Calculations on Sr3Zr2HfO9 (P4/mmm, #123) with SevenNet-l3i5 (machine-learned potential) yield a lowest optical phonon frequency at Γ (imaginary shown as negative) of -71.66 1/cm.
Calculations on AlI3O9 (P63) with PBEsol yield a lowest optical phonon frequency at Γ (imaginary shown as negative) of 75.21 1/cm, a ⟨ε_∞⟩ of 4.465, a long-wavelength refractive index n_∞ averaged over polarisation directions of 2.113 and a refractive index difference n_e − n_o of -0.077.
Calculations on Be (P63/mmc, #194) (+1.6% isotropic strain within the (0001) plane) with PBEsol yield a lowest optical phonon frequency at Γ (imaginary shown as negative) of 467.3 1/cm.
With PBEsol, we obtain for In2Al2AsSb3 (Pmm2, #25) ((100)-plane biaxial strain: +1.6%, cell clamped out of plane) a lowest optical phonon frequency at Γ (imaginary shown as negative) of 38.96 1/cm.
Calculations on Al8Se5S3 (P3m1) with PET-OMat-S+D3(BJ) (machine-learned potential) yield a lowest optical phonon frequency at Γ (imaginary shown as negative) of 16.05 1/cm.
With LDA, we obtain for tetragonal AgInSe2 a lowest optical phonon frequency at Γ (imaginary shown as negative) of 14.16 1/cm.
With PBEsol, we obtain for MgZnSe2 (P63mc, #186) (+3.6% isotropic strain within the (0001) plane) a lowest optical phonon frequency at Γ (imaginary shown as negative) of 33.03 1/cm.
Calculations on InBAs2 (P-4m2, #115) (+4.5% isotropic strain within the (001) plane) with PET-OMAD-S (machine-learned potential) yield a lowest optical phonon frequency at Γ (imaginary shown as negative) of 84.88 1/cm.
With PBEsol, we obtain for C15 CaAl2 (at 0.5 GPa) a lowest optical phonon frequency at Γ (imaginary shown as negative) of 185.2 1/cm.
With PET-OMat-S (machine-learned potential), we obtain for wurtzite GaN (P63mc, #186) a lowest optical phonon frequency at Γ (imaginary shown as negative) of 145.8 1/cm.
Calculations on LiCuI2 (Pmn21) with PET-OMAD-S (machine-learned potential) yield a lowest optical phonon frequency at Γ (imaginary shown as negative) of 30.05 1/cm.
With r2SCAN, we obtain for cubic La2O3 (Ia-3) (+2.4% biaxial strain in the (111) plane, other dimensions held) a lowest optical phonon frequency at Γ (imaginary shown as negative) of 78.61 1/cm, a ⟨ε_∞⟩ of 3.945, a long-wavelength refractive index n_∞ averaged over polarisation directions of 1.986 and a refractive index difference n_e − n_o of 0.010. Experimentally, unstrained La2O3 (P-3m1) has an electronic permittivity of 4 (refractive index squared) and a refractive index of 2.03 (at 589 nm, only one index listed).
Calculations on In3GaAl2Sb6 (P-4m2, #115) with PBEsol yield a lowest optical phonon frequency at Γ (imaginary shown as negative) of 33.49 1/cm.
Calculations on wurtzite InN (+1% isotropic strain within the (11-20) plane) with PW91 yield a lowest optical phonon frequency at Γ (imaginary shown as negative) of 77.16 1/cm.
Calculations on Mg6SSe4Te (P3m1) with PBE yield a lowest optical phonon frequency at Γ (imaginary shown as negative) of 28.63 1/cm.
With SevenNet-l3i5 (machine-learned potential), we obtain for HfZr2MoN4 (Pmm2) a lowest optical phonon frequency at Γ (imaginary shown as negative) of 45.56 1/cm.